Crystal & Symmetry & Case & Method & Remark & Result \\
\hline
TiNaSe2 & C2/c & - & PET-OMat-S (machine-learned potential) & - & G_H 11.10 GPa; Hill-averaged Young's modulus 26.60 GPa; ν (Hill average) 0.198; isotropic aggregate V_P 2.828 km s⁻¹; shear sound speed (polycrystalline) 1.735 km s⁻¹; Debye temperature derived from elastic moduli 193.1 K \\
YS2 (yttrium disulfide) & C2/m & lattice parameters set to LuS2 values & DFT-PBEsol & - & G_H 32.04 GPa; Hill-averaged Young's modulus 86.44 GPa; ν (Hill average) 0.349; isotropic aggregate V_P 5.832 km s⁻¹; shear sound speed (polycrystalline) 2.811 km s⁻¹ \\
ordered MgS0.25Se0.75 & Pmm2 & - & DFT-r2SCAN & - & G_H 18.55 GPa; Hill-averaged Young's modulus 49.73 GPa; ν (Hill average) 0.340; isotropic aggregate V_P 5.056 km s⁻¹; shear sound speed (polycrystalline) 2.487 km s⁻¹ \\
Cs2ScBr5 & P4/mmm & - & DFT-r2SCAN & - & G_H 6.36 GPa; Hill-averaged Young's modulus 16.01 GPa; single-crystal elastic constant C11 19.60 GPa; single-crystal elastic constant C12 1.63 GPa; single-crystal elastic constant C13 5.85 GPa \\
GaNiPdAu & Pmmm & - & MACE-MPA-0 (machine-learned potential) & - & G_H 51.91 GPa; Hill-averaged Young's modulus 139.1 GPa; ν (Hill average) 0.340; isotropic aggregate V_P 4.172 km s⁻¹; shear sound speed (polycrystalline) 2.054 km s⁻¹; Debye temperature derived from elastic moduli 281.1 K \\
GaAu3Mg4 & R-3m & - & PET-OMAD-S (machine-learned potential) & - & G_H 23.62 GPa; Hill-averaged Young's modulus 64.19 GPa; single-crystal elastic constant C11 127.7 GPa; single-crystal elastic constant C12 58.58 GPa; single-crystal elastic constant C13 41.10 GPa; single-crystal elastic constant C33 145.0 GPa \\
Kr & Fm-3m & at 4 GPa & r²SCAN+D3(BJ) & - & G_H 10.13 GPa; Hill-averaged Young's modulus 26.67 GPa; single-crystal elastic constant C11 31.55 GPa; single-crystal elastic constant C12 20.59 GPa; single-crystal elastic constant C44 15.26 GPa \\
ZnSrOTe & P63mc & - & MACE-MPA-0 (machine-learned potential) & - & G_H 20.43 GPa; Hill-averaged Young's modulus 52.76 GPa; single-crystal elastic constant C11 82.53 GPa; single-crystal elastic constant C12 33.75 GPa; single-crystal elastic constant C13 22.83 GPa; single-crystal elastic constant C33 62.30 GPa \\
Cd3BeSeTe3 & Amm2 & - & PET-MAD-S 1.6 (machine-learned potential) & - & G_H 17.28 GPa; Hill-averaged Young's modulus 45.79 GPa; ν (Hill average) 0.325; isotropic aggregate V_P 3.460 km s⁻¹; shear sound speed (polycrystalline) 1.762 km s⁻¹; Debye temperature derived from elastic moduli 188.9 K \\
ZrY3O & Pm-3m & - & SevenNet-l3i5 (machine-learned potential) & - & G_H 27.73 GPa; Hill-averaged Young's modulus 75.25 GPa; single-crystal elastic constant C11 117.5 GPa; single-crystal elastic constant C12 72.69 GPa; single-crystal elastic constant C44 31.97 GPa; ν (Hill average) 0.357 \\
TiZn2Se4 & I-42m & - & SevenNet-0 (machine-learned potential) & - & G_H 12.99 GPa; Hill-averaged Young's modulus 33.18 GPa; single-crystal elastic constant C11 33.78 GPa; single-crystal elastic constant C12 18.76 GPa; single-crystal elastic constant C13 19.68 GPa; single-crystal elastic constant C33 40.30 GPa \\
Co2La2CSi2 & C2/m & - & PET-OMat-S (machine-learned potential) & - & G_H 48.83 GPa; Hill-averaged Young's modulus 125.0 GPa; ν (Hill average) 0.279; isotropic aggregate V_P 5.072 km s⁻¹; shear sound speed (polycrystalline) 2.806 km s⁻¹; Debye temperature derived from elastic moduli 356.9 K \\
Ni2Pt5Co2Ru & P2/m & - & DFT-r2SCAN & doubtful & G_H 107.7 GPa; Hill-averaged Young's modulus 280.8 GPa; ν (Hill average) 0.304; isotropic aggregate V_P 4.875 km s⁻¹; shear sound speed (polycrystalline) 2.586 km s⁻¹; Debye temperature derived from elastic moduli 361.1 K \\
Pt4Ge & P-1 & - & PET-OMat-S (machine-learned potential) & - & G_H 32.20 GPa; Hill-averaged Young's modulus 91.74 GPa; ν (Hill average) 0.425; isotropic aggregate V_P 3.689 km s⁻¹; shear sound speed (polycrystalline) 1.335 km s⁻¹; Debye temperature derived from elastic moduli 180.4 K \\
NbBiBa2O6 & C2/m & - & MACE-MPA-0 (machine-learned potential) & - & G_H 29.83 GPa; Hill-averaged Young's modulus 82.94 GPa; ν (Hill average) 0.390; isotropic aggregate V_P 4.934 km s⁻¹; shear sound speed (polycrystalline) 2.094 km s⁻¹; Debye temperature derived from elastic moduli 277.3 K \\
HgAg2GeSeTe3 & Ama2 & - & PET-OMat-S (machine-learned potential) & - & G_H 12.85 GPa; Hill-averaged Young's modulus 34.65 GPa; maximum zone-centre vibrational frequency of the computational cell 222.6 cm-1; energy relative to the Cm ordering with 50% unlike pairs 3.628 meV per atom; ν (Hill average) 0.349; isotropic aggregate V_P 2.986 km s⁻¹ \\
GdKTe2 & R-3m & - & MACE-MPA-0 (machine-learned potential) & - & G_H 15.51 GPa; Hill-averaged Young's modulus 39.02 GPa; single-crystal elastic constant C11 50.46 GPa; single-crystal elastic constant C12 13.54 GPa; single-crystal elastic constant C13 17.56 GPa; single-crystal elastic constant C33 43.92 GPa \\
ZnRu3Nb8 & P4/mmm & - & MACE-MPA-0 (machine-learned potential) & - & G_H 40.81 GPa; Hill-averaged Young's modulus 114.4 GPa; single-crystal elastic constant C11 240.7 GPa; single-crystal elastic constant C12 184.6 GPa; single-crystal elastic constant C13 152.4 GPa; single-crystal elastic constant C33 278.6 GPa \\
ZrWO4 & I41/amd & - & SevenNet-0 (machine-learned potential) & - & G_H 69.58 GPa; Hill-averaged Young's modulus 186.2 GPa; ν (Hill average) 0.338; isotropic aggregate V_P 5.818 km s⁻¹; shear sound speed (polycrystalline) 2.877 km s⁻¹; Debye temperature derived from elastic moduli 430.2 K \\
Sr2YInTe4 & P2/m & - & DFT-PBEsol & - & G_H 21.58 GPa; Hill-averaged Young's modulus 53.99 GPa; ν (Hill average) 0.251; isotropic aggregate V_P 3.444 km s⁻¹; shear sound speed (polycrystalline) 1.986 km s⁻¹; Debye temperature derived from elastic moduli 203.2 K \\
InPd2Mn & I4/mmm & - & MACE-MPA-0 (machine-learned potential) & doubtful: it relaxed to a cell whose proportions differ from the given one's by over 8% & G_H 41.65 GPa; Hill-averaged Young's modulus 112.7 GPa; single-crystal elastic constant C11 179.4 GPa; single-crystal elastic constant C12 72.39 GPa; single-crystal elastic constant C13 125.8 GPa; single-crystal elastic constant C33 165.1 GPa \\
AlIn3GaN5 & R3m & lattice parameters set to ScIn3AlN5 values & SevenNet-0 (machine-learned potential) & - & G_H 59.67 GPa; Hill-averaged Young's modulus 152.0 GPa; single-crystal elastic constant C11 199.8 GPa; single-crystal elastic constant C12 71.94 GPa; single-crystal elastic constant C13 55.75 GPa; single-crystal elastic constant C33 244.5 GPa \\
Zr6CBi & R-3 & - & SevenNet-0 (machine-learned potential) & - & G_H 17.01 GPa; Hill-averaged Young's modulus 47.61 GPa; single-crystal elastic constant C11 108.0 GPa; single-crystal elastic constant C12 69.58 GPa; single-crystal elastic constant C13 63.58 GPa; single-crystal elastic constant C33 99.79 GPa \\
Sc4GeSe3 & P2/c & - & PET-OMAD-S (machine-learned potential) & - & G_H 46.78 GPa; Hill-averaged Young's modulus 117.2 GPa; maximum zone-centre vibrational frequency of the computational cell 268.6 cm-1; energy relative to the ordered I4/mmm structure -3.110 meV per atom; ν (Hill average) 0.252; isotropic aggregate V_P 5.255 km s⁻¹ \\